[PET-OMat-S (machine-learned potential)] Ga3AlPAs3 [Pmm2]: V/N = 23.0 Å3/atom
[DFT (LDA)] Ta2Au2C [R-3m]: V/N = 14.8 Å3/atom
[rev-vdW-DF2] Nb, under uniaxial strain of -2% in the [001] direction: DOS within ~0.2 eV of E_F = 1.549 states/eV per atom, average Fermi velocity = 5.488 10⁵ m/s, elastic strain energy = 3.293 meV per atom, uniaxial stress (tension positive) = -2.993 GPa
[SOGGA] WRu₂Co [Pmm2]: V/N = 13.0 Å3/atom
[MVS] MgAlInPbO6 [R3]: calculated E_g = 2.56 eV
[DFT-r2SCAN] MoCr₅AlGa [Pmm2], +2.4% (001) biaxial strain, out-of-plane dimension fixed: ⟨d_NN⟩ = 2.359 Å, d_min(Al–first shell) = 2.604 Å, longest Al–neighbour distance in the first coordination sphere = 2.662 Å
[PET-MAD-S 1.6 (machine-learned potential)] Li₅HF₄ [C2/m]: B_0 = 64 GPa
[DFT-HSE06] Lu₃ScGe₄ [Cm], under biaxial strain of -2% in the (010) plane (remark: doubtful: the average over energy may be far from the value at the Fermi level itself, and can even change the other way): DOS within ~0.2 eV of E_F = 0.384 states/eV per atom